Cs4PaO2(CO3)3 (#15) was studied in DFT-r2SCAN, where its sizes of spin moments (with spin-orbit coupling, Pa) equals 0.17 μB and its net spin moment (with spin-orbit coupling) equals 0.86 μB per formula unit. Within r²SCAN+rVV10, zincblende CdSe is found to have an electrons per atom (filled shells, Cd 4d) of 10, a band centre from the valence band top (filled shells, Cd 4d) of -7.84 eV, an electrons per atom (filled shells, Se 4p) of 5.2 and a band centre from the valence band top (filled shells, Se 4p) of -2.00 eV. C13H10CrO5 (#2) was studied in r²SCAN + spin-orbit coupling, where its valence spin splitting equals 0.00 meV, its valence spin splitting coefficient α equals 0.00 eV Å, its conduction spin splitting equals 0.00 meV and its conduction spin splitting coefficient α equals 0.00 eV Å. Mg12IrIn6 (#148) was studied in DFT-r2SCAN, where its mean Bader charge (Mg) equals 1.29 e, its mean Bader charge (Ir) equals -3.32 e and its mean Bader charge (In) equals -2.03 e. Ag2SnSe3 (#36) was studied in r²SCAN+rVV10, where its mean Bader basin volume (Ag) equals 23.8 Å³, its mean Bader basin volume (Sn) equals 22.0 Å³ and its mean Bader basin volume (Se) equals 31.6 Å³. Ti3Al5 (#65) was studied in DFT-r2SCAN, where its formation energy equals -0.43 eV/atom. Within r²SCAN+U, Mn2O(PO4)2 (Pnma) is found to have a nearest neighbours (P–O) of 1.49 Å and a nearest neighbours (Mn–O) of 1.84 Å. Within DFT-r2SCAN, Nb2V4Sn3C3 (#15) is found to have a volume of 14.4 Å³/atom. C7H5N3O (P21/c) was studied in DFT-HSE06, where its computed band gap equals 3.48 eV. The 193Ir Mössbauer parameters of Y2Ir3PdGe4 (#115) was studied in DFT-r2SCAN, where its mean isomer shift against Ir metal equals 0.39 mm/s. Within DFT-r2SCAN, PbAc2MgO6 (#14) is found to have an electron effective mass of 0.55 m_e. Within r²SCAN + spin-orbit coupling, K2MnCr2S6 (#12) is found to have a magnetic anisotropy constant of 0.0037 MJ/m³, a magnetic anisotropy energy of 0.0018 meV per magnetic atom and a spin magnetisation of 0.44 T.